DFT results

Formula	Space group	Theory	Calculated band gap [eV]
monoclinic MgCdZn2Te4	Pm	DD-r2SCANH with spin-orbit coupling	2.10
orthorhombic Ru5Si3	Pbam	r2SCAN	0.00
orthorhombic RbLi2I2Br	Pnma	HSE06	4.97
hexagonal NaTaS2	P6_3/mmc	DD-r2SCANH with spin-orbit coupling	1.15